| Compound | Symmetry | System | experimental value | Functional | Remark | Result |
|---|---|---|---|---|---|---|
| MoOF on Mo(110) | - | - | - | RPBE//rev-vdW-DF2 | the same calculation in rev-vdW-DF2 missed its lab check on binding energies | harmonic free energy of adsorption at 10 Pa (200 °C) -2.95 eV; harmonic free energy of adsorption at 10 Pa (300 °C) -2.67 eV; harmonic free energy of adsorption at 10 Pa (400 °C) -2.39 eV |
| Ga1 In1 O4 Zn1 | R3m | Al_Zn defect, ordered model, charge +1, no free-carrier scattering, 1e20 defects/cm³, averaged over directions | - | r2SCAN + T-matrix and Boltzmann transport | this method missed its lab check on dopants that give free carriers; the defect's scattering is probably a little low; the real, disordered material conducts heat much less well; probably a little high, from the phonon mesh | reduction of the lattice thermal conductivity at 300 K 9.1 %; added thermal resistivity at 300 K 4.0 m K/kW |
| tetragonal SrSi₂ | - | r2SCAN structure | - | PBEsol | - | product ρλ of resistivity and mean free path (constant mean free path, along a) 21.3 ×10⁻¹⁶ Ω m²; product ρλ of resistivity and mean free path (constant mean free path, along c) 33.5 ×10⁻¹⁶ Ω m²; product ρλ of resistivity and mean free path (constant mean free path, from the conductivity's mean over directions) 24.3 ×10⁻¹⁶ Ω m² |
| O adatom on the Rh(111) surface with an initial CH₂CHCH₂ areal density of 2.0 nm⁻² | - | 1.01 nm² cell | - | RPBE//rev-vdW-DF2 | the same calculation in rev-vdW-DF2 missed its lab check on clean surfaces | formation energy (against H2O(g) and H2(g)) 0.59 eV; change in adsorption energy from the clean surface (positive if weaker) -0.02 eV |
| single Al-for-Ir substitution 0.6 Å under the terminating Si plane of IrSi(011) | - | axes b < a < c, Al relaxes off the site | - | rev-vdW-DF2 | this method missed its lab check on pure metals | substitution energy (Al taken from solid Al, Ir returned to solid Ir) 0.30 eV |
| gas-phase ion-pair dissociation e⁻ + TaCl₂Br₃ → TaClBr₃⁺ + Cl⁻ + e⁻ | - | - | - | B2GP-PLYP-D3(BJ)//ωB97X-D3(BJ) | not checked against measurements | thermochemical threshold energy at 0 K 6.94 eV |
| 4H-SiC | P63mc | Al on C's site, in its lowest form at each charge | SiC (4H, P63mc): defect level above the valence band 191 meV (for Al, acceptor, photoluminescence) | r²SCAN | the same atoms are lower as another defect; its two charges lie on unlike sites or axes; not checked against measurements | transition level above valence band (0/-1) 1.53 eV; pressure coefficient of the transition level's height above the valence band (0/-1) 9 meV/GPa; pressure coefficient of the transition level's depth below the conduction band (0/-1) -7 meV/GPa |
| gaseous Mo(cod)(CO)3 | - | name: tricarbonyl(1,5-cyclooctadiene)molybdenum | - | r2SCAN-D4//ωB97X-D3(BJ) | not checked against measurements | vertical ionization energy 7.20 eV; adiabatic ionization energy 7.06 eV; vertical electron affinity 1.23 eV; adiabatic electron affinity 1.51 eV; anion vertical detachment energy 1.79 eV |
| bare Cu(111) surface versus an amorphous Si₃N₄ surface with 4.3 NH₂ per nm² and 4.3 NH per nm² | - | initial uptake of pentakis(dimethylamido)tantalum with no inhibitor, precursor at 10 Pa | - | transition-state theory on optB88-vdW//r2SCAN+rVV10 (no better than guessing on published processes) | r2SCAN+rVV10 missed its lab check on sticking probabilities; first steps on ideal surfaces, not a film's selectivity; one patch of a glass that a learned potential made; the slab has a lower form; this approach missed its lab check on selectivity; uptake on Cu(111) may be too high | log10 of the uptake rate on Cu(111) over that on Si3N4 (150 °C) 0.5; log10 of the uptake rate on Cu(111) over that on Si3N4 (250 °C) 1.6; log10 of the uptake rate on Cu(111) over that on Si3N4 (350 °C) 2.1 |
| thermal ALD of Ru on Ru(0001) from Ru(chd)(CO)3, then O2, then CH3OH | - | doses: 10 Pa for 2 s then 100 Pa for 10 s then 100 Pa for 10 s, with 5 s purges, chd: 1,3-cyclohexadiene | - | a mean-field microkinetic model on optB88-vdW//rev-vdW-DF2 (worse than guessing on published processes) | this model missed its lab check; the model has no sink for the precursor's carbon, so any that stays limits growth; unlimited, CVD-like growth from an endless supply of gas, with solid C favoured | net Ru growth per cycle (100 °C) 4.2 atoms/nm²; net Ru growth per cycle (200 °C) 1900 atoms/nm²; net Ru growth per cycle (300 °C) 80000 atoms/nm²; net Ru growth per cycle (400 °C) 120000 atoms/nm² |
| m-HfO₂ | - | Fᵢ defect, charge -1, atom: O with 3 Hf at 2.06 to 2.11 Å, 1 F at 2.25 Å and 2 O at 2.47 to 2.64 Å, 2.2 Å from the defect | - | HSE06 ΔSCF on r2SCAN geometries | such values missed their lab check | core-level O 1s binding-energy shift (relative to the same site in the perfect crystal) -0.60 eV; core-level O 1s binding-energy shift (relative to the mean over O's sites in the perfect crystal) -0.86 eV |
| amorphous multicomponent oxide with In, Ga and Zn cations in a mole ratio of 1:3:6 | - | O atom (bonded to 1 Ga and 2 Zn; to 1 Ga and 3 Zn without the defect; 2.93 Å from the defect) at an O vacancy holding two H (charge 0; as two H on metals; the missing O was bonded to 1 Ga and 3 Zn; nearest metals Zn at 2.0 Å, Zn at 2.1 Å, Ga at 2.6 Å, Zn at 2.8 Å and Zn at 3.3 Å) | - | LAK on r2SCAN geometries | such values missed their lab check; a learned potential made the glass | quadrupole coupling C_Q of ¹⁷O 3.41 MHz |
| sulfur substituted on the oxygen site at the 180° domain wall on (010) in ferroelectric Pca2_1 Hf₀.₅Zr₀.₅O₂ | - | with the tetragonal pattern reversed and the polar layers in register, which is locally Pbca, cations ordered in planes that alternate along c, charge 0, defect at (0.25, 0.75, 0.25) of the non-polar parent's cell, 3-fold O site, one defect per 53 Å² of wall | - | r2SCAN+rVV10 | not checked against measurements | binding energy to the wall (positive if they attract) 0.058 eV; size of its energy difference between the two domains 0.001 eV |
| wurtzite Zn₀.₆₇Mg₀.₃₃O(0001) film sandwiched between two Pt(111) electrodes under short-circuit boundary conditions | - | 8 cation planes thick, ordered alloy with zigzag chains of the rarer cation, fcc Pt strained to fit the film, abrupt single-domain model | - | PBEsol with a finer k-mesh on r2SCAN+rVV10 geometries | the same calculation in r2SCAN+rVV10 missed its lab check; a band edge may be pinned at the Fermi level; includes any change in the interface's bonding | change in the electron barrier on polarization switching (pointing away from the electrode minus toward it) -0.56 eV |
| zinc-blende GaAs | F-43m | vacancy of Ga, net spin 1 μB at charge -2 and 0 μB at charge -3 | - | r2SCAN + one-dimensional multiphonon theory with HSE06 coupling | such values missed their lab check badly, and real capture can be far faster | direct multiphonon capture cross-section at 300 K (electron capture at charge -2) 6.7e-19 cm² |
| amorphous oxide of In and Zn in the atomic ratio 1:5 | - | O atom (bonded to 1 In and 3 Zn at 1.97 to 2.17 Å), defect-free, quenched sample 2 | - | HSE06 on r2SCAN geometries | such values missed their lab check; a learned potential made the glass; the sign means little, as η is near 1 | quadrupole coupling C_Q of ¹⁷O -3.79 MHz |